DFT results

a shorted MIM capacitor with a wurtzite AlN(0001) dielectric and Pt(111) electrodes (8 cation planes thick, fcc Pt strained to fit the film, abrupt single-domain model, with 2/3 N added for each outermost cation at its top interface, polarized toward the top interface) was studied in RPBE on r2SCAN+rVV10 geometries (remark: not checked against measurements; an electrode reconstructed; an electrode reconstructed in the reference capacitor; includes any change in the interface's reconstruction), where its uncorrected N incorporation energy at the stoichiometric interface, referenced to N<sub>2</sub> at 0 K equals 1.35 eV per N added. a shorted MIM capacitor with a wurtzite Al<sub>0.67</sub>Sc<sub>0.33</sub>N(0001) dielectric and Mo(110) electrodes (8 cation planes thick, ordered alloy with zigzag chains of the rarer cation, bcc Mo strained to fit the film, abrupt single-domain model, with 1/3 N added for each outermost cation at its top interface, polarized toward the top interface) was studied in RPBE on r2SCAN+rVV10 geometries (remark: not checked against measurements; includes any change in the interface's reconstruction), where its uncorrected N incorporation energy at the stoichiometric interface, referenced to N<sub>2</sub> at 0 K equals -1.49 eV per N added. WZ Al<sub>0.67</sub>Sc<sub>0.33</sub>N(0001) between (0001)-oriented ruthenium plates with no voltage across them (8 cation planes thick, ordered alloy with zigzag chains of the rarer cation, hcp Ru strained to fit the film, abrupt single-domain model, with 1/3 N added for each outermost cation at its top interface, polarized toward the top interface) was studied in RPBE on r2SCAN+rVV10 geometries (remark: not checked against measurements; includes any change in the interface's reconstruction), where its uncorrected N incorporation energy at the stoichiometric interface, referenced to N<sub>2</sub> at 0 K equals -0.55 eV per N added. the short-circuited TiN(111)/wz-AlN(0001)/TiN(111) heterostructure with each electrode terminated by its Ti plane (8 cation planes thick, rock-salt TiN strained to fit the film, abrupt single-domain model, with 2/3 N added for each outermost cation at its top interface, polarized away from the top interface) was studied in RPBE on r2SCAN+rVV10 geometries (remark: not checked against measurements; an electrode reconstructed; includes any change in the interface's reconstruction), where its uncorrected N incorporation energy at the stoichiometric interface, referenced to N<sub>2</sub> at 0 K equals 0.01 eV per N added. Within PBEsol with a finer k-mesh on r2SCAN+rVV10 geometries, (001)-oriented polar orthorhombic Hf<sub>0.5</sub>Zr<sub>0.5</sub>O<sub>2</sub> (space group Pca2_1) between short-circuited tantalum-terminated TaN(111) electrodes (cation-ordered alloy, 8 cation planes thick, rocksalt TaN coherently strained to the film, sharp interfaces, no domain walls, P with respect to cubic fluorite, nitrogen excess of 1/2 per outermost cation at the upper interface, P toward that interface) (remark: not checked against measurements; an electrode reconstructed; the film became distorted at an interface; an electrode reconstructed in the reference capacitor; includes any change in the interface's reconstruction) is found to have an uncorrected N incorporation energy at the stoichiometric interface, referenced to N<sub>2</sub> at 0 K of -3.05 eV per N added. Within RPBE on r2SCAN+rVV10 geometries, an orthorhombic (Pca2_1) HfO<sub>2</sub>(111) ferroelectric capacitor with Ru(0001) electrodes at zero bias (6 cation planes thick, hcp Ru strained to fit the film, abrupt single-domain model, polarization counted from cubic fluorite, with 1/2 N added for each outermost cation at its top interface, polarized away from the top interface) (remark: not checked against measurements; includes any change in the interface's reconstruction) is found to have an uncorrected N incorporation energy at the stoichiometric interface, referenced to N<sub>2</sub> at 0 K of 0.04 eV per N added.